Simulation summary

We ran HSE06 hybrid DFT on In(OH)₂F·H₂O in Pc and found that its theoretical least direct gap is 5.30 eV.
We ran DFT (PBE) on PbB2S4 in Cc and found that its theoretical least direct gap is 2.40 eV.
We ran r2SCAN meta-GGA on the lithium manganese bromide Li₂MnBr₄ in Cmmm and found that its theoretical least direct gap is 3.27 eV.
We ran HSE06 hybrid DFT on the barium erbium silver selenide BaErAgSe₃ in Cmcm (remark: 4f levels left out) and found that its theoretical least direct gap is 2.35 eV.
When thorium nitride chloride in P4/nmm is calculated with HSE06 hybrid DFT, the theoretical least direct gap is 3.96 eV.
We ran HSE06 hybrid DFT on the thallium radium bromide TlRa₂Br₅ in I4/mcm and found that its theoretical least direct gap is 4.69 eV.
We ran r2SCAN meta-GGA on LiMn₂HS₂ in I-4m2 and found that its theoretical least direct gap is 0.68 eV.
We ran HSE06 hybrid DFT on tin(IV) bromide in P2₁/c and found that its theoretical least direct gap is 3.65 eV.
When RbNaP₂O₆ in C2 is calculated with HSE06 hybrid DFT, the theoretical least direct gap is 7.25 eV.
We ran HSE06 hybrid DFT on CuIn₃Sb₂Se₂ in P-4m2 and found that its theoretical least direct gap is 0.24 eV.
When CaLaH5 in R3m is calculated with r²SCANh, the theoretical least direct gap is 2.53 eV, the density is 3.60 g/cm³ and the energy above competing phases is 24 meV/atom.
When the sodium thallium lead oxide NaTlPbO₂ in P2₁/m is calculated with HSE06 hybrid DFT, the theoretical least direct gap is 2.46 eV.